compound; space group; method; average Bader volume of Ca [Å3]; average Bader volume of Ni [Å3]; average Bader volume of Rh [Å3]; average Bader volume of Ge [Å3]
CaNiRhGe2; I-4m2; r²SCAN; 13.2; 14.4; 19.8; 19.1